a substrate-free film of 6 cation layers cut parallel to (0001) from a wurtzite-type GaN crystal (P63mc) (2×2 cell, with 1 × (NH2⁻ added on the positive face and H⁺ added on the negative face) per 35 Å² cell) was studied in PBEsol on r2SCAN+rVV10 geometries (remark: not checked against measurements; unsure, as the film's gap is nearly or fully closed in r2SCAN+rVV10; without spin, though a triplet is lower in r2SCAN+rVV10; includes the effect of the field from its faces' net charge; it may have no barrier to the lower form; only metastable), where its excess energy per surface area (mean of both faces, relative to the crystal and free NH3 at 0 K) equals 2.037 J/m², its energy relative to the bulk wurtzite (P63mc) phase and free NH3 at 0 K equals 372.2 meV per cation and its energy change from the bare film (per pair of charges put on the faces, taking up NH3, negative if favorable) equals -4.595 eV. One Ne atom in amorphous Ga2O3 (at one cell's bottleneck, in a ring of 4 Ga and 4 O atoms, centred 2.03 Å from the nearest atom of the undisturbed glass, closest contact Ne to O 2.20 Å, at the transition state) was studied in r2SCAN+rVV10 (remark: a learned potential made the glass), where its harmonic wavenumber of the guest with the glass held still (highest mode) equals 420 cm-1 and its harmonic wavenumber of the guest with the glass held still (2nd highest mode) equals 400 cm-1. A Zn atom (bonded to 5 O; 3.92 Å from the defect) at an O vacancy holding two H (charge 0; as two H on metals; the missing O was bonded to 3 Ga and 1 Zn; nearest metals Ga at 1.7 Å, Ga at 2.0 Å, Ga at 2.4 Å, Zn at 2.7 Å and Ga at 3.5 Å) in a-In–Ga–Zn–O with cation ratio In:Ga:Zn = 1:4:1 was studied in HSE06 on r2SCAN geometries (remark: such values missed their lab check; a learned potential made the glass; the sign means little, as η is near 1), where its quadrupole coupling C_Q of ⁶⁷Zn equals -16.9 MHz. N on C's site with added H near the interface of nitrided SiO2 on the polar faces of 4H-SiC (3.8 Å into the 4H-SiC from interface 1, the Si face, (0001), of 4H-SiC against nitrided SiO2) was studied in HSE06 (remark: one site in one model; not checked against measurements), where its binding energy (positive if bound) relative to interstitial H 4.9 Å into the 4H-SiC (Fermi level at mid-gap of 4H-SiC) equals 0.41 eV and its binding energy (positive if bound) relative to interstitial H 4.9 Å into the 4H-SiC (Fermi level at the CBM of 4H-SiC) equals 0.84 eV. Within rev-vdW-DF2, the surface reaction CHC_ads → C2_ads + H_ads on Ru(10-15) with 8.9 × 10¹⁴ cm⁻² of preadsorbed O (1.35 nm² cell) (remark: this method missed its lab check on clean surfaces' barriers; the layer rearranges into a higher form than its reference, and a lower one may exist; the search may have missed a lower arrangement of the layer) is found to have an activation barrier from the adsorbed reactant of 0.88 eV, a reverse activation barrier from the separately adsorbed products of 0.18 eV and an energy of the transition state less that on the clean surface, both relative to the gas of 1.22 eV. Within r2SCAN, a Zn atom (bonded to 4 O; 3.86 Å from the defect) at an O vacancy (charge 0; the missing O was bonded to 2 In, 1 Ga and 1 Zn; nearest metals In at 2.3 Å, In at 2.4 Å, Zn at 2.5 Å, Ga at 3.0 Å and Zn at 3.2 Å) in a-In–Ga–Zn–O with cation ratio In:Ga:Zn = 2:1:3 (remark: such values missed their lab check; a learned potential made the glass) is found to have a quadrupole coupling C_Q of ⁶⁷Zn of -24.7 MHz and a field-gradient asymmetry η of 0.78. the reaction AlH3(N(CH3)3)* → AlH3* + N(CH3)3* on Al/Ir-terminated IrAl(110) precovered with 2.9 PF3 per nm² (1.02 nm² cell) was studied in harmonic transition-state theory on RPBE//rev-vdW-DF2 (remark: only an estimate, as no saddle converged; may be too fast, as any rise to the separated fragments isn't counted), where its log10 of the reaction probability per collision from the gas (300 °C, if the layer doesn't block it) equals 0.0. A defect pair of S substituting for O and a vacancy on the O sublattice (SO–VO) in monoclinic hafnia (on the O site with 3 Hf neighbours at a mean 2.08 Å and the O site with 3 Hf neighbours at a mean 2.08 Å, net spin 1 μB at charge -1 and 0 μB at charge -2) was studied in r2SCAN (remark: it has rearranged away from the named sites; one charge is never the lowest (negative U); the host also self-traps holes; such values missed their lab check), where its emission width at 0 K (hole capture at charge -2) equals 0.43 eV. Within PBEsol on HSE06 geometries, a defect pair of Ti substituting for Hf and Y substituting for Hf (TiHf–YHf) in ordered Hf<sub>0.5</sub>Zr<sub>0.5</sub>O<sub>2</sub> (space group Pc) (polar orthorhombic phase, Hf and Zr in alternate (001) planes, charge 0, spin 1/2, about C1 symmetry, nucleus: Zr with 7 O at 2.03 to 2.29 Å, 2.27 Å from the atom with the most spin) (remark: hardly checked against measurements for such a metal; a lower, rearranged state exists; the isotropic part is numerically unsure by about 3 MHz; the isotropic part lacks core polarization) is found to have an isotropic ⁹¹Zr hyperfine coupling a of 5.36 MHz. Within r2SCAN with HSE06 band edges, Ni substituting for In (NiIn) in ordered In<sub>0.5</sub>Al<sub>0.5</sub>P (space group P-4m2) (remark: such peaks were too low in GaN; this method missed its lab check on levels) is found to have an emission peak if radiative (electron capture at charge 0) of 1.27 eV. Within RPBE on rescaled r2SCAN geometries, one S atom captured by the Ni monovacancy in dinickel silicide (space group Pnma) (the lowest of the inequivalent Ni sites, S next to 8 Ni, one Si atom moved from its own site to a site of Ni) (remark: not checked against measurements; the small cell strains the interstitial, raising its energy; includes the vacancy's move to another kind of site) is found to have a binding energy of interstitial S to the vacancy (positive if they attract, without zero-point energy) of 1.96 eV and a binding energy of interstitial S to the vacancy (positive if they attract, with zero-point energy from r2SCAN) of 1.97 eV. Ir substituting for In (IrIn) in ordered In<sub>0.25</sub>Al<sub>0.75</sub>As (space group P-43m) (an ordered alloy) was studied in r2SCAN (remark: this charge state isn't settled), where its Bader charge of the Ir atom (defect charge 0) equals -0.19 e and its Bader charge of the Ir atom (defect charge -1) equals -0.22 e. SiFI3 adsorbed on Si-terminated ZrSi2(021) (axes c < a < b) was studied in rev-vdW-DF2 (remark: some starts fell apart, so it may be short-lived), where its zero-point energy change on adsorption equals 0 eV, its net Bader charge on the adsorbate equals -0.21 e, its work function change on adsorption (one adsorbate per 0.92 nm²) equals 0.09 eV and its highest harmonic wavenumber of the adsorbate equals 832 cm-1. a bilayer of H-WSeTe (Se-W-Te from the bottom) on H-WSeTe (Te-W-Se from the bottom) midway between AbA BcB and AbA CaC stacking (sites lettered from the bottom, anions in capitals) was studied in optB86b-vdW (remark: not checked against measurements; sensitive to the choice of valence shells), where its energy relative to AbA BcB stacking equals 18.94 meV per unit cell and its interlayer spacing between the facing atomic planes equals 3.239 Å. Within CCSD(T)//ωB97X-D3(BJ), the gas-phase ligand exchange BCl<sub>3</sub> + Si(CH<sub>3</sub>)<sub>3</sub>(N(CH<sub>3</sub>)<sub>2</sub>) → BCl<sub>2</sub>N(CH<sub>3</sub>)<sub>2</sub> + SiCl(CH<sub>3</sub>)<sub>3</sub> (remark: not checked against measurements) is found to have a reaction enthalpy at 298 K of -122.9 kJ/mol. Within r2SCAN, stannic oxide (space group P4<sub>2</sub>/mnm) (rutile-type structure, in tension along [110], other stresses relaxed) is found to have a transverse strain (perpendicular to the load and to [001], at 1% tensile strain) of 0.1 %, a transverse strain (perpendicular to the load and to [001], at 2.5% tensile strain) of 0.3 %, a transverse strain (perpendicular to the load and to [001], at 5% tensile strain) of 0.6 % and a transverse strain (perpendicular to the load and to [001], at 7.5% tensile strain) of 0.9 %. Within HSE06 on r2SCAN geometries, an O atom (bonded to 1 Ga and 2 Zn; 3.36 Å from the defect) at an O vacancy holding one H (charge +1; as H on metal; the missing O was bonded to 4 Zn; nearest metals Zn at 1.8 Å, Zn at 2.1 Å, Zn at 2.7 Å, Zn at 2.8 Å and Ga at 3.5 Å) in amorphous In-Ga-Zn oxide (In:Ga:Zn = 1:3:6) (remark: such values missed their lab check; a learned potential made the glass) is found to have a quadrupole coupling C_Q of ¹⁷O of 5.31 MHz. Within PBEsol on HSE06 geometries, a defect pair of N at a substitutional site and S at a substitutional site (NSi–SSi) in silicon (charge 0, spin 1/2, about C3v symmetry, nucleus: Si with 4 Si at 2.35 to 2.41 Å, 5.92 Å from the atom with the most spin, mean of 6 alike) (remark: the cell is far too small for this state; sensitive to the k-mesh; rough, as it's sensitive to the k-mesh; the isotropic part lacks core polarization) is found to have an isotropic ²⁹Si hyperfine coupling a of -12.5 MHz and an axial ²⁹Si hyperfine coupling b (A∥ = a + 2b) of -0.44 MHz. Sc in place of one Ir atom 0.7 Å below the stepped Ir(211) surface was studied in rev-vdW-DF2, where its height of Sc above the clean surface's top atoms equals -0.32 Å, its displacement of Sc from the lattice site equals 0.40 Å, its distance from Sc to the nearest Ir equals 2.68 Å, its Bader charge of Sc equals 1.54 e and its largest displacement of a host atom equals 0.07 Å. Within HISS + transition-state theory with a kT/h prefactor, a regular N atom near the interface of Si<sub>4</sub>O<sub>5</sub>N<sub>2</sub> on Si(001) (0.6 Å into the Si from interface 1, total charge +1, reaction: H in a bond of the channel → H on the interface's N) (remark: one path at one site in one model; not checked against measurements) is found to have a log10 of the zero-point-corrected forward rate per second (at 125 °C) of -6.2 and a log10 of the zero-point-corrected forward rate per second (at 400 °C) of 1.8. Ge substituting for W (GeW) in tungsten carbide (space group P-6m2) was studied in PBEsol on r2SCAN geometries (remark: not checked against measurements), where its solution energy (against bulk Ge and bulk W) equals 5.39 eV. a free-standing (001) slab of polar orthorhombic (Pca21) Hf<sub>0.5</sub>Zr<sub>0.5</sub>O<sub>2</sub> with 6 cation layers (polar axis c, Hf and Zr in alternate planes, 1×2 cell, with 2 × (OH⁻ added on the positive face and H⁺ added on the negative face), doped with 1 Mg for Hf and 1 O vacancy per 53 Å² cell, dopants in the middle layers) was studied in r2SCAN+rVV10 (remark: not checked against measurements; the doped film is only metastable), where its mean change on doping in the bond vectors of cation layer 1 (counted from the polarization's positive face) equals 0.50 Å, its mean change on doping in the bond vectors of cation layer 2 (counted from the polarization's positive face) equals 0.45 Å, its mean change on doping in the bond vectors of cation layer 3 (counted from the polarization's positive face) equals 0.26 Å, its mean change on doping in the bond vectors of cation layer 4 (counted from the polarization's positive face) equals 0.07 Å, its mean change on doping in the bond vectors of cation layer 5 (counted from the polarization's positive face) equals 0.03 Å and its mean change on doping in the bond vectors of cation layer 6 (counted from the polarization's positive face) equals 0.02 Å. Ag on Y's site in rhombohedral YOF (space group R-3m) was studied in HSE06, where its distance from the Ag atom to its nearest neighbour, O (charge -2) equals 2.39 Å, its displacement of the Ag atom from the lattice site (charge -2) equals 0.13 Å, its distance from the Ag atom to its nearest neighbour, O (charge -4) equals 2.57 Å and its displacement of the Ag atom from the lattice site (charge -4) equals 0.83 Å. wz-CdS (P6_3mc) with Ga substituting on 6.25% of the Cd sites, 1.2×10²¹ cm⁻³ (periodic array of neutral dopants, at the undoped r2SCAN+rVV10 lattice, no spin-orbit coupling) was studied in HSE06 on r2SCAN geometries (remark: this method missed its lab check; the Fermi level is uncertain), where its Fermi level above the valence band edge equals 3.248 eV and its rise of the absorption edge equals 1.287 eV. the conversion of [FeCl<sub>2</sub>(H<sub>2</sub>O)<sub>4</sub>] to [FeCl<sub>2</sub>(OH)(H<sub>2</sub>O)<sub>2</sub>]⁻ in water by H⁺ dissociation coupled with H<sub>2</sub>O elimination was studied in LC-ωPBE-D3(BJ)/SMD//B3LYP-D4 with no outer waters and a literature proton hydration energy (remark: the same calculation in ωB97M-V/SMD missed its lab check; the method's mean absolute error on like measurements is 4.1 log units), where its pKa at 25 °C equals 8.1. the Si-N cleavage reaction in silicon nitride wet etching by aqueous HF<sub>2</sub>⁻ (model cluster Si(OH)<sub>3</sub>-NH<sub>2</sub>) (6 further explicit waters, etchant at 1 mol/L, associative path) was studied in LC-ωPBE-D3(BJ)/SMD//B3LYP-D4 (remark: this method missed its lab check; the change with temperature is unreliable; ωB97M-V's Si-N barriers are far below those from measured etch rates), where its log10 of the Eyring rate per bond in s⁻¹ (80 °C, 1 mol/L of etchant) equals 7.8. Within LAK on r2SCAN geometries, an O atom (bonded to 2 Ga and 1 Zn; 1.56 Å from the defect) at interstitial H (charge -1; as a hydroxyl; nearest metals Ga at 2.3 Å, Zn at 2.4 Å, Ga at 2.5 Å, Ga at 2.5 Å and Zn at 2.7 Å) in amorphous gallium zinc oxide with an atomic Ga:Zn ratio of 2:1 (remark: such values missed their lab check; a learned potential made the glass; metals trap two of the electrons; includes a lasting rearrangement of the glass; the sign means little, as η is near 1) is found to have a quadrupole coupling C_Q of ¹⁷O of -3.41 MHz. Within r2SCAN + T-matrix and Boltzmann transport, Co substituting for Al (CoAl) in aluminum antimonide (charge -1, 3 unpaired electrons, no free-carrier scattering, 1e20 defects/cm³) (remark: this method missed its lab check on dopants that give free carriers; the defect's scattering is probably a little low; leaves out scattering by the defect's spin or reorientation) is found to have a lattice thermal conductivity at 300 K (free paths limited by boundaries to 20 nm) of 5.53 W/(m K), a lattice thermal conductivity at 300 K (free paths limited by boundaries to 100 nm) of 14.1 W/(m K) and a lattice thermal conductivity at 300 K (free paths limited by boundaries to 1000 nm) of 29.8 W/(m K). diffusion of the pair of substitutional Nb and a vacancy on Ni sites along the Σ3 (112)[1-10] symmetric tilt grain boundary in CsCl-type NiAl was studied in PBEsol (remark: not checked against measurements; a path might leave an antisite behind; a lower path may exist), where its migration barrier (along [11-1]) equals 3.01 eV. Within r2SCAN+rVV10, the band of the symmetric C-H stretch of CH3 bonded to three Mo (one mode per cell) at the reacting site after the step GaMe3 → GaMe2* + Me* on bare Mo(110) (1.1 nm² cell) (remark: the product may have lower forms) is found to have a mean length of the stretching bonds of 1.122 Å and a Cartesian force constant between the bond's two atoms (along the bond) of 23.3 eV/Å². Within r2SCAN, Sn diffusion by exchange with a vacancy in hafnium (space group P6<sub>3</sub>/mmc) (on Hf's site, paired with a vacancy of Hf) is found to have a magnetic moment of Sn (at the transition state) of 0.01 μB, a relaxation volume (at the transition state) of -10.0 Å³ and a shortest Sn-Hf distance (at the transition state) of 3.08 Å. An O atom (bonded to 3 In; 2.80 Å from the defect) at an O vacancy holding two H (charge 0; as two H on metals; the missing O was bonded to 2 Ga and 1 Zn; nearest metals Ga at 1.6 Å, Ga at 2.1 Å, Zn at 2.1 Å, Ga at 3.2 Å and In at 3.5 Å) in a-In–Ga–Zn–O with cation ratio In:Ga:Zn = 10:1:1 was studied in HSE06 on r2SCAN geometries (remark: such values missed their lab check; a learned potential made the glass; includes a lasting rearrangement of the glass), where its quadrupole coupling C_Q of ¹⁷O equals 2.88 MHz.